Simulation summary

AgSbAsF12 (space group No. 1) by r2SCAN+D3(BJ) => D_calc 4.347 g cm⁻³, mean NN distance 1.839 Å, lattice constant b 5.327 Å, c 8.499 Å, mean Sb–neighbor distance (6 nearest neighbors) 1.904 Å, mean As–neighbor distance (6 nearest neighbors) 1.751 Å
AgCuGa2Te3S (space group No. 8) by r2SCAN => D_calc 5.697 g cm⁻³, mean NN distance 2.439 Å, cell parameter a 8.451 Å, lattice constant b 8.274 Å, c 7.326 Å, lattice angle β of the conventional cell 124.3 °
BeAg2PbTe4 (space group No. 121) by r2SCAN => D_calc 6.279 g cm⁻³, mean NN distance 2.595 Å, cell parameter a 6.201 Å, c 12.96 Å, average distance from the Pb site to its 4 nearest neighbors 2.976 Å
TaMnIr2 (space group I-4m2) by r2SCAN (remark: not the ground state) => D_calc 17.33 g cm⁻³, mean NN distance 2.690 Å, cell parameter a 3.805 Å, c 8.214 Å, average distance from the Mn site to its 12 nearest neighbors 2.763 Å